DFT results

r²SCAN run on AgPdZr2F11 [C2/m] finished: largest atomic moment = 1.47 μB, magnetisation = 0.00 T, lead of parallel spins over the best other order = -4 meV per magnetic atom
r²SCAN run on Al₈Sb₇N [F4̄3m] finished: net magnetic moment = 0.00 μB/atom
RPBE run on Cu₂MnTe₂ (copper manganese telluride) [F4̄3m], (100) face finished: adsorption energy of C by RPBE = 3.81 eV
RPBE run on Y-Mg-Co-Ni compound YMgCo₂Ni₂ [Imm2], (011) face finished: adsorption energy of whole N2 in RPBE = -0.83 eV